[DFT (r2SCAN)] potassium palladium hydride (K2PdH4) (space group I4/mmm): B/G ratio = 1.95, longitudinal speed of sound = 3.37 km/s, transverse sound velocity = 1.86 km/s, average acoustic velocity = 2.08 km/s, θ_Debye = 234 K, κL,min = 0.56 W m-1 K-1